| Compound | Symmetry | System | Method | Remark | Result |
|---|---|---|---|---|---|
| TlRhTe2 | P63/mmc | no spin | r2SCAN+rVV10 | - | calculated density 8.87 g/cm3; cohesive energy per atom 3.66 eV/atom; density of states at the Fermi level 0.482 per eV per atom |
| La2Si3 | Cmcm | (010) surface | r2SCAN meta-GGA | on (010), next to La and Si | r2SCAN N2* dissociation barrier 0.67 eV; r²SCAN transition state energy for dissociative chemisorption of N2 -0.05 eV; r2SCAN dissociative adsorption energy of N2 (adjacent fragments) -2.14 eV |